First-principles data

We ran r2SCAN+rVV10 on ordered RbI0.25Cl0.75 in Im-3m and found that its density is 3.61 g/cm3, its ΔE vs. competing phases is 49 meV per atom and its cohesive energy is 3.18 eV per atom.
When Li2Er8H8S9 in R-3m is calculated with r2SCAN, the density is 6.98 g/cm3 and the ΔE vs. competing phases is 11 meV per atom.